{"formula": "gaseous RhCp(py)", "case": "name: (cyclopentadienyl)(pyridine)rhodium", "xc": "binary-encounter-Bethe (BEB) theory on G0W0 levels//ωB97X-D3(BJ)", "remark": "not checked against measurements", "k_ion (Maxwellian electrons, kBT = 2 eV) [m³/s]": 1.8e-15, "k_ion (Maxwellian electrons, kBT = 3 eV) [m³/s]": 1.1e-14, "k_ion (Maxwellian electrons, kBT = 5 eV) [m³/s]": 5.7e-14, "k_ion (Maxwellian electrons, kBT = 10 eV) [m³/s]": 2.5e-13}
{"formula": "fivefold-coordinated site on the α-AlF3 (01-12) surface", "case": "ligand transfer F* + Si(CH3)3(NMe2) → NMe2* + SiF(CH3)3, which hands NMe2 to a top Al atom (originally bonded to 5 F), cell area 1.92 nm²", "xc": "rev-vdW-DF2//r²SCAN+rVV10", "remark": "not checked against measurements; the product has a lower form", "reaction energy from the separated reactants to the separated products [eV]": 1.04, "desorption energy (E_des) of the gas-phase product [eV]": 1.39}